We ran SevenNet-0 (machine-learned potential) on IrNi6Ag in P4/mmm, No. 123 and found that its minimum optical phonon frequency ω_min at the Γ point (imaginary modes negative) is 99.74 cm-1.
We ran GGA-PBEsol on Na2InGaSe4 in I-4 and found that its minimum optical phonon frequency ω_min at the Γ point (imaginary modes negative) is 47.53 cm-1, its mean clamped-ion dielectric constant is 5.543 and its n∞ (orientational average) is 2.354.
We ran MACE-MPA-0 (machine-learned potential) on WPd2Ni2 in C2/m and found that its minimum optical phonon frequency ω_min at the Γ point (imaginary modes negative) is 106.7 cm-1.
We ran GGA-PBEsol on Na2MnI6 in Fm-3m, No. 225 and found that its minimum optical phonon frequency ω_min at the Γ point (imaginary modes negative) is -62.39 cm-1.
When MgCd3SeTe3 in Cm, No. 8 is calculated with PET-OMAD-S+D3(BJ) (machine-learned potential), the minimum optical phonon frequency ω_min at the Γ point (imaginary modes negative) is 23.17 cm-1.
When LaMnOTe2 in C2/m, No. 12 is calculated with PET-OMat-S (machine-learned potential), the minimum optical phonon frequency ω_min at the Γ point (imaginary modes negative) is 48.38 cm-1.
When C3S8 in P-1 (at 2 GPa) is calculated with r2SCAN+D3(BJ), the minimum optical phonon frequency ω_min at the Γ point (imaginary modes negative) is 50.22 cm-1.
We ran r²SCAN on a two-dimensional crystal of chromium ditelluride (CrTe2) and found that its minimum optical phonon frequency ω_min at the Γ point (imaginary modes negative) is 94.90 cm-1.
When BaLaMnO4 in I4mm is calculated with PET-OMat-S (machine-learned potential), the minimum optical phonon frequency ω_min at the Γ point (imaginary modes negative) is 64.91 cm-1.
When GeSbSe in C2/m, No. 12 is calculated with PET-MAD-S 1.6+D3(BJ) (machine-learned potential), the minimum optical phonon frequency ω_min at the Γ point (imaginary modes negative) is 39.95 cm-1.
We ran SevenNet-0 (machine-learned potential) on MnPt6In in P4/mmm, No. 123 and found that its minimum optical phonon frequency ω_min at the Γ point (imaginary modes negative) is 53.93 cm-1.
We ran SOGGA11 on Al5InNP3As2 in Pm, No. 6 and found that its minimum optical phonon frequency ω_min at the Γ point (imaginary modes negative) is 48.34 cm-1.
When Nb3Fe2Au in P4/mmm is calculated with GGA-PBEsol, the minimum optical phonon frequency ω_min at the Γ point (imaginary modes negative) is 74.13 cm-1.
When Hg3Be2Te5 in R-3m, No. 166 is calculated with PET-OMAD-S (machine-learned potential), the minimum optical phonon frequency ω_min at the Γ point (imaginary modes negative) is -41.13 cm-1.
We ran GGA-PBEsol on Pd2AuCoSn4 in P-3m1, No. 164 and found that its minimum optical phonon frequency ω_min at the Γ point (imaginary modes negative) is 63.90 cm-1.
When V2RhPt in P4/mmm is calculated with GGA-PBEsol, the minimum optical phonon frequency ω_min at the Γ point (imaginary modes negative) is 98.17 cm-1.